Calculated properties

HfCp2Me2 adsorbed on amorphous SiO2 with 4.1 F per nm², coverage 0.69 per nm², intact by r²SCAN+rVV10 (remark: not checked against measurements; one small patch, and a learned potential made the glass; the surface is metastable, as it has a lower form) -> binding energy to the surface (negative if bound) -0.69 eV
EtOH adsorbed on bare Co(0001), coverage 1.19 per nm², intact by rev-vdW-DF2 (remark: the same calculation in r2SCAN+rVV10 missed its lab check) -> binding energy to the surface (negative if bound) -0.63 eV